According to r2SCAN+rVV10, the reaction Si2Cl6(g) → SiCl3* + SiCl3* (dissociative adsorption) at two neighbouring rebonded atoms at a step's foot (bare Si and bare Si) on stepped silicon (001)-(2×1) surface, rebonded SB edge structure, all other surface sites capped by H (4.73 nm² surface cell) has a zero-point correction to the adsorption energy before reaction of 0.01 eV and a zero-point correction to the reaction energy (from the separated reactants to the product) of 0.04 eV.